Computed values

formula & system & method & remark & NQCC C_Q for ¹⁷O [MHz] & η$_Q$ \\
\hline
amorphous InGaZnO4 (cooled at 270 K/ps) & O atom (neighbours Zn at 1.90 Å (which has 4 O), Zn at 1.98 Å (4 O), Zn at 2.01 Å (4 O), Zn at 2.04 Å (4 O); 2.97 Å from the defect) at an O vacancy holding one H (charge +1; as H on metal; the missing O was bonded to 2 In and 2 Zn; nearest metals In at 1.9 Å, In at 2.4 Å, Zn at 2.8 Å, Zn at 2.8 Å and Zn at 3.0 Å) & LAK on r²SCAN geometries & such values missed their lab check; a learned potential made the glass & 0.79 & 0.56 \\